Simulation summary

We ran r2SCAN ΔSCF on r2SCAN+rVV10 geometries on a surface Hf atom (bonded to 5 F and 2 O; 1.7 Å below the adsorbate-free surface's top heavy atom) beside reacted XeF2 (split into Xe (with no bond to the surface) and 2 × F (on Hf)) on a-HfO2 (6.7 F/nm²) (surface coverage 0.84 nm⁻²) (remark: its lab check passed, but had no case like this; one small patch, and a learned potential made the glass; the surface is metastable, as it has a lower form; its calibration, in a metal, may not carry over; other products may be lower; less sure for a transition metal in a compound) and found that its Hf 4f7/2 core ionization energy (relative to the vacuum level of the surface with no adsorbate, calibrated using one experimental peak) is 24.02 eV.